Simulation summary

With r²SCAN+rVV10, we obtain for BeLiF<sub>3</sub> [P-42<sub>1</sub>c, #114] a volume per atom of 14 Å³/atom.

With r²SCAN, we obtain for K<sub>3</sub>Bi<sub>2</sub>P<sub>3</sub>O<sub>12</sub> [C2/c, #15] a magnetic moment per atom of 0.0 μ_B/atom.

When AlLi3N2 (antifluorite type, Ia-3) is measured, the density is 2.33 g/cm³. Calculations on AlLi<sub>3</sub>N<sub>2</sub> [I-42d, #122] with r²SCAN+rVV10 yield a calculated density of 2.40 g/cc, an energy relative to competing phases of 48 meV atom⁻¹ and an E<sub>coh</sub> of 4.01 eV/atom.

With r²SCAN, we obtain for ordered Mg<sub>0.5</sub>Cd<sub>0.5</sub>Pt [P4/mmm, #123] a calculated density of 13.47 g/cc, an energy relative to competing phases of 0 meV atom⁻¹, an E<sub>coh</sub> of 4.19 eV/atom and a density of states at the Fermi level of 0.24 per eV per atom.

Calculations on IrY<sub>2</sub>LaCl<sub>3</sub> [P2<sub>1</sub>/m, #11] with r²SCAN yield a calculated density of 5.06 g/cc, an energy relative to competing phases of 69 meV atom⁻¹, an E<sub>coh</sub> of 5.17 eV/atom and a density of states at the Fermi level of 0.32 per eV per atom.

Calculations on LuZnSi [P-6m2] (wavelength: 633, thickness: 10) with PBEsol yield a lowest plasma energy ħω_p over all polarisations of 4.50 eV, a reflectance at 633 nm of 53 %, a quasi-static Q<sub>LSPR</sub> (−ε<sub>1</sub>/ε<sub>2</sub>) at 633 nm of 0.00, a L* value of 75, a CIE a* of 0.00 and a yellowness (b*) of 7.

With HSE06, we obtain for InGeS [R-3m, #166] a calculated band gap of 1.1 eV.

Calculations on VCaO<sub>2</sub>F<sub>3</sub> [Cc, #9] with r²SCAN yield a calculated density of 3.10 g/cc, an energy relative to competing phases of 23 meV atom⁻¹ and an E<sub>coh</sub> of 5.47 eV/atom.

With r²SCAN, we obtain for the (110) face of Sn<sub>6</sub>As<sub>2</sub>P<sub>3</sub>S [Cmmm, #65] a surface energy of 0.4 J m⁻².

Calculations on RbBr<sub>3</sub> [R-3m, #166] with HSE06 yield a calculated band gap of 3.1 eV.

As measured, ScLaO3 (Pnma) has a static permittivity of 30 (298 K). With r²SCAN, we obtain for ScLaO<sub>3</sub> [Imma, #74] a static dielectric constant of 38.

With HSE06, we obtain for As<sub>8</sub>O<sub>13</sub> [R3m, #160] a calculated min. direct gap of 5.42 eV.